Computed values

Crystal  Space group  System  Method  Result
rutile GeO2  -  face: (0 0 1)  a learned potential, on slabs that it relaxed and DFT didn't  average surface energy of the equilibrium crystal shape from slabs relaxed with a machine-learned potential rather than DFT 1.63 J/m^2; surface area share of the dominant form in the equilibrium morphology (slabs relaxed by ML potential, not DFT) 25 %; flatness of the equilibrium crystal shape from slabs relaxed with a machine-learning potential rather than DFT 1; Wulff shape elongation (MLIP-relaxed slabs, no DFT relaxation) 1.51; Wulff particle sphericity Ψ (surface slabs relaxed by a machine-learning force field, not DFT) 0.94; relative area of the {001} form in the equilibrium morphology (slabs optimised with a machine-learning force field, not by DFT) 0.00 %
SiO2  C2  -  a learned potential, on slabs that it relaxed and DFT didn't  average surface energy of the equilibrium crystal shape from slabs relaxed with a machine-learned potential rather than DFT 2.25 J/m^2; surface area share of the dominant form in the equilibrium morphology (slabs relaxed by ML potential, not DFT) 15 %; flatness of the equilibrium crystal shape from slabs relaxed with a machine-learning potential rather than DFT 1.02; Wulff shape elongation (MLIP-relaxed slabs, no DFT relaxation) 1.09; Wulff particle sphericity Ψ (surface slabs relaxed by a machine-learning force field, not DFT) 0.95
Y2NiCuC2  I4/mmm, tetragonal  face: (0 0 1)  a learned potential, on slabs that it relaxed and DFT didn't  average surface energy of the equilibrium crystal shape from slabs relaxed with a machine-learned potential rather than DFT 1.63 J/m^2; surface area share of the dominant form in the equilibrium morphology (slabs relaxed by ML potential, not DFT) 47 %; flatness of the equilibrium crystal shape from slabs relaxed with a machine-learning potential rather than DFT 1; Wulff shape elongation (MLIP-relaxed slabs, no DFT relaxation) 1.34; Wulff particle sphericity Ψ (surface slabs relaxed by a machine-learning force field, not DFT) 0.92; relative area of the {001} form in the equilibrium morphology (slabs optimised with a machine-learning force field, not by DFT) 11 %
In3Al3SiS8  P222  -  a learned potential, on slabs that it relaxed and DFT didn't  average surface energy of the equilibrium crystal shape from slabs relaxed with a machine-learned potential rather than DFT 0.31 J/m^2; surface area share of the dominant form in the equilibrium morphology (slabs relaxed by ML potential, not DFT) 62 %; flatness of the equilibrium crystal shape from slabs relaxed with a machine-learning potential rather than DFT 1.21; Wulff shape elongation (MLIP-relaxed slabs, no DFT relaxation) 3.68; Wulff particle sphericity Ψ (surface slabs relaxed by a machine-learning force field, not DFT) 0.74
La3O4(NO3)  Cmmm, orthorhombic  -  a learned potential, on slabs that it relaxed and DFT didn't  average surface energy of the equilibrium crystal shape from slabs relaxed with a machine-learned potential rather than DFT 0.47 J/m^2; surface area share of the dominant form in the equilibrium morphology (slabs relaxed by ML potential, not DFT) 68 %; flatness of the equilibrium crystal shape from slabs relaxed with a machine-learning potential rather than DFT 1.23; Wulff shape elongation (MLIP-relaxed slabs, no DFT relaxation) 1.43; Wulff particle sphericity Ψ (surface slabs relaxed by a machine-learning force field, not DFT) 0.82
Na4Pt3Bi2  P-62m, hexagonal  face: (0 0 1)  a learned potential, on slabs that it relaxed and DFT didn't  average surface energy of the equilibrium crystal shape from slabs relaxed with a machine-learned potential rather than DFT 0.70 J/m^2; surface area share of the dominant form in the equilibrium morphology (slabs relaxed by ML potential, not DFT) 31 %; flatness of the equilibrium crystal shape from slabs relaxed with a machine-learning potential rather than DFT 1.14; Wulff shape elongation (MLIP-relaxed slabs, no DFT relaxation) 1; Wulff particle sphericity Ψ (surface slabs relaxed by a machine-learning force field, not DFT) 0.96; relative area of the {001} form in the equilibrium morphology (slabs optimised with a machine-learning force field, not by DFT) 12 %
In2Hf4N3  P-3m1  -  a learned potential, on slabs that it relaxed and DFT didn't  average surface energy of the equilibrium crystal shape from slabs relaxed with a machine-learned potential rather than DFT 1.25 J/m^2; surface area share of the dominant form in the equilibrium morphology (slabs relaxed by ML potential, not DFT) 53 %; flatness of the equilibrium crystal shape from slabs relaxed with a machine-learning potential rather than DFT 1.92; Wulff shape elongation (MLIP-relaxed slabs, no DFT relaxation) 1; Wulff particle sphericity Ψ (surface slabs relaxed by a machine-learning force field, not DFT) 0.81
MgSeO4·2H2O  R3, rhombohedral  -  a learned potential, on slabs that it relaxed and DFT didn't  average surface energy of the equilibrium crystal shape from slabs relaxed with a machine-learned potential rather than DFT 0.31 J/m^2; surface area share of the dominant form in the equilibrium morphology (slabs relaxed by ML potential, not DFT) 51 %; flatness of the equilibrium crystal shape from slabs relaxed with a machine-learning potential rather than DFT 1; Wulff shape elongation (MLIP-relaxed slabs, no DFT relaxation) 1.03; Wulff particle sphericity Ψ (surface slabs relaxed by a machine-learning force field, not DFT) 0.90
CsCuSnSe3  Cmcm, orthorhombic  -  a learned potential, on slabs that it relaxed and DFT didn't  average surface energy of the equilibrium crystal shape from slabs relaxed with a machine-learned potential rather than DFT 0.29 J/m^2; surface area share of the dominant form in the equilibrium morphology (slabs relaxed by ML potential, not DFT) 47 %; flatness of the equilibrium crystal shape from slabs relaxed with a machine-learning potential rather than DFT 1.07; Wulff shape elongation (MLIP-relaxed slabs, no DFT relaxation) 1.29; Wulff particle sphericity Ψ (surface slabs relaxed by a machine-learning force field, not DFT) 0.91
CsAsS6  Pmn21, orthorhombic  -  a learned potential, on slabs that it relaxed and DFT didn't  average surface energy of the equilibrium crystal shape from slabs relaxed with a machine-learned potential rather than DFT 0.17 J/m^2; surface area share of the dominant form in the equilibrium morphology (slabs relaxed by ML potential, not DFT) 27 %; flatness of the equilibrium crystal shape from slabs relaxed with a machine-learning potential rather than DFT 1.04; Wulff shape elongation (MLIP-relaxed slabs, no DFT relaxation) 1.19; Wulff particle sphericity Ψ (surface slabs relaxed by a machine-learning force field, not DFT) 0.93
LiCu2PSe4  I-4, tetragonal  -  a learned potential, on slabs that it relaxed and DFT didn't  average surface energy of the equilibrium crystal shape from slabs relaxed with a machine-learned potential rather than DFT 0.44 J/m^2; surface area share of the dominant form in the equilibrium morphology (slabs relaxed by ML potential, not DFT) 54 %; flatness of the equilibrium crystal shape from slabs relaxed with a machine-learning potential rather than DFT 1; Wulff shape elongation (MLIP-relaxed slabs, no DFT relaxation) 1.15; Wulff particle sphericity Ψ (surface slabs relaxed by a machine-learning force field, not DFT) 0.94
KTb3Cu8Si8  P4/mmm, tetragonal  -  a learned potential, on slabs that it relaxed and DFT didn't  average surface energy of the equilibrium crystal shape from slabs relaxed with a machine-learned potential rather than DFT 1.32 J/m^2; surface area share of the dominant form in the equilibrium morphology (slabs relaxed by ML potential, not DFT) 37 %; flatness of the equilibrium crystal shape from slabs relaxed with a machine-learning potential rather than DFT 1.58; Wulff shape elongation (MLIP-relaxed slabs, no DFT relaxation) 1; Wulff particle sphericity Ψ (surface slabs relaxed by a machine-learning force field, not DFT) 0.91
KLaTi3Bi3Sb2  C2/m, monoclinic  -  a learned potential, on slabs that it relaxed and DFT didn't  average surface energy of the equilibrium crystal shape from slabs relaxed with a machine-learned potential rather than DFT 0.36 J/m^2; surface area share of the dominant form in the equilibrium morphology (slabs relaxed by ML potential, not DFT) 72 %; flatness of the equilibrium crystal shape from slabs relaxed with a machine-learning potential rather than DFT 4.71; Wulff shape elongation (MLIP-relaxed slabs, no DFT relaxation) 1.03; Wulff particle sphericity Ψ (surface slabs relaxed by a machine-learning force field, not DFT) 0.62
L12 TiCo3  -  -  a learned potential, on slabs that it relaxed and DFT didn't  average surface energy of the equilibrium crystal shape from slabs relaxed with a machine-learned potential rather than DFT 2.81 J/m^2; surface area share of the dominant form in the equilibrium morphology (slabs relaxed by ML potential, not DFT) 30 %; flatness of the equilibrium crystal shape from slabs relaxed with a machine-learning potential rather than DFT 1; Wulff shape elongation (MLIP-relaxed slabs, no DFT relaxation) 1; Wulff particle sphericity Ψ (surface slabs relaxed by a machine-learning force field, not DFT) 0.98
La3In2Ga3O12  Ia-3d  -  a learned potential, on slabs that it relaxed and DFT didn't  average surface energy of the equilibrium crystal shape from slabs relaxed with a machine-learned potential rather than DFT 1.65 J/m^2; surface area share of the dominant form in the equilibrium morphology (slabs relaxed by ML potential, not DFT) 51 %; flatness of the equilibrium crystal shape from slabs relaxed with a machine-learning potential rather than DFT 1; Wulff shape elongation (MLIP-relaxed slabs, no DFT relaxation) 1; Wulff particle sphericity Ψ (surface slabs relaxed by a machine-learning force field, not DFT) 0.97
La3Al5O12 garnet  -  -  a learned potential, on slabs that it relaxed and DFT didn't  average surface energy of the equilibrium crystal shape from slabs relaxed with a machine-learned potential rather than DFT 1.52 J/m^2; surface area share of the dominant form in the equilibrium morphology (slabs relaxed by ML potential, not DFT) 81 %; flatness of the equilibrium crystal shape from slabs relaxed with a machine-learning potential rather than DFT 1; Wulff shape elongation (MLIP-relaxed slabs, no DFT relaxation) 1; Wulff particle sphericity Ψ (surface slabs relaxed by a machine-learning force field, not DFT) 0.94
YTeCl  Pnma, orthorhombic  -  a learned potential, on slabs that it relaxed and DFT didn't  average surface energy of the equilibrium crystal shape from slabs relaxed with a machine-learned potential rather than DFT 0.26 J/m^2; surface area share of the dominant form in the equilibrium morphology (slabs relaxed by ML potential, not DFT) 47 %; flatness of the equilibrium crystal shape from slabs relaxed with a machine-learning potential rather than DFT 2.01; Wulff shape elongation (MLIP-relaxed slabs, no DFT relaxation) 1.61; Wulff particle sphericity Ψ (surface slabs relaxed by a machine-learning force field, not DFT) 0.77
NdCoSi2  Cmcm  -  a learned potential, on slabs that it relaxed and DFT didn't  average surface energy of the equilibrium crystal shape from slabs relaxed with a machine-learned potential rather than DFT 1.68 J/m^2; surface area share of the dominant form in the equilibrium morphology (slabs relaxed by ML potential, not DFT) 39 %; flatness of the equilibrium crystal shape from slabs relaxed with a machine-learning potential rather than DFT 1.01; Wulff shape elongation (MLIP-relaxed slabs, no DFT relaxation) 1.05; Wulff particle sphericity Ψ (surface slabs relaxed by a machine-learning force field, not DFT) 0.96
Sr3Bi4O9  P3  -  a learned potential, on slabs that it relaxed and DFT didn't  average surface energy of the equilibrium crystal shape from slabs relaxed with a machine-learned potential rather than DFT 0.38 J/m^2; surface area share of the dominant form in the equilibrium morphology (slabs relaxed by ML potential, not DFT) 72 %; flatness of the equilibrium crystal shape from slabs relaxed with a machine-learning potential rather than DFT 1; Wulff shape elongation (MLIP-relaxed slabs, no DFT relaxation) 1.84; Wulff particle sphericity Ψ (surface slabs relaxed by a machine-learning force field, not DFT) 0.87
Zr7N9  P-31m, trigonal  face: (0 0 1)  a learned potential, on slabs that it relaxed and DFT didn't  average surface energy of the equilibrium crystal shape from slabs relaxed with a machine-learned potential rather than DFT 1.59 J/m^2; surface area share of the dominant form in the equilibrium morphology (slabs relaxed by ML potential, not DFT) 53 %; flatness of the equilibrium crystal shape from slabs relaxed with a machine-learning potential rather than DFT 1.38; Wulff shape elongation (MLIP-relaxed slabs, no DFT relaxation) 1; Wulff particle sphericity Ψ (surface slabs relaxed by a machine-learning force field, not DFT) 0.88; relative area of the {001} form in the equilibrium morphology (slabs optimised with a machine-learning force field, not by DFT) 17 %
HgIn2SnP4  I-4  -  a learned potential, on slabs that it relaxed and DFT didn't  average surface energy of the equilibrium crystal shape from slabs relaxed with a machine-learned potential rather than DFT 0.84 J/m^2; surface area share of the dominant form in the equilibrium morphology (slabs relaxed by ML potential, not DFT) 33 %; flatness of the equilibrium crystal shape from slabs relaxed with a machine-learning potential rather than DFT 1; Wulff shape elongation (MLIP-relaxed slabs, no DFT relaxation) 1.01; Wulff particle sphericity Ψ (surface slabs relaxed by a machine-learning force field, not DFT) 0.96
ErNiSi  Pnma, orthorhombic  -  a learned potential, on slabs that it relaxed and DFT didn't  average surface energy of the equilibrium crystal shape from slabs relaxed with a machine-learned potential rather than DFT 1.69 J/m^2; surface area share of the dominant form in the equilibrium morphology (slabs relaxed by ML potential, not DFT) 40 %; flatness of the equilibrium crystal shape from slabs relaxed with a machine-learning potential rather than DFT 1.08; Wulff shape elongation (MLIP-relaxed slabs, no DFT relaxation) 1.19; Wulff particle sphericity Ψ (surface slabs relaxed by a machine-learning force field, not DFT) 0.93
BaIrO3  Pnma, orthorhombic  -  a learned potential, on slabs that it relaxed and DFT didn't  average surface energy of the equilibrium crystal shape from slabs relaxed with a machine-learned potential rather than DFT 0.86 J/m^2; surface area share of the dominant form in the equilibrium morphology (slabs relaxed by ML potential, not DFT) 46 %; flatness of the equilibrium crystal shape from slabs relaxed with a machine-learning potential rather than DFT 1.06; Wulff shape elongation (MLIP-relaxed slabs, no DFT relaxation) 2.04; Wulff particle sphericity Ψ (surface slabs relaxed by a machine-learning force field, not DFT) 0.86
Na2Zn2Al7P9  P3m1, trigonal  -  a learned potential, on slabs that it relaxed and DFT didn't  average surface energy of the equilibrium crystal shape from slabs relaxed with a machine-learned potential rather than DFT 0.92 J/m^2; surface area share of the dominant form in the equilibrium morphology (slabs relaxed by ML potential, not DFT) 40 %; flatness of the equilibrium crystal shape from slabs relaxed with a machine-learning potential rather than DFT 1.33; Wulff shape elongation (MLIP-relaxed slabs, no DFT relaxation) 1; Wulff particle sphericity Ψ (surface slabs relaxed by a machine-learning force field, not DFT) 0.86